Computed values

r²SCAN+rVV10 gives RbPSeS2 in Immm a highest phonon frequency ω_max of 680 cm^-1, a highest longitudinal-optic mode frequency at the Brillouin zone centre of 680 cm^-1, an average phonon wavenumber of 206 cm^-1, a Debye characteristic temperature from the first moment of the phonon spectrum of 395 K, a maximum phonon gap of 99 cm^-1 and a ZPVE of 38.3 meV per atom.